formula & method & remark & log10 k$_{HPL}$ at 100 °C (k in cm³/molecule/s) & log10 k$_{HPL}$ at 200 °C (k in cm³/molecule/s) & log10 k$_{HPL}$ at 300 °C (k in cm³/molecule/s) & log10 k$_{HPL}$ at 400 °C (k in cm³/molecule/s) \\
\hline
the gas-phase ligand exchange MoHCp(CO)3 + SiH3N(CH3)2 → Mo(N(CH3)2)Cp(CO)3 + SiH4 & transition-state theory with Eckart tunneling on r2SCAN-D4//ωB97X-D3(BJ) & not checked against measurements; part of the path wasn't followed, so the barrier may be higher & -48.4 & -41.7 & -37.2 & -34.1 \\